DFT results

Calculations on Al₂ZnNiCa in I4mm, No. 107 with HISS yield a computed band gap E_g of 0.00 eV.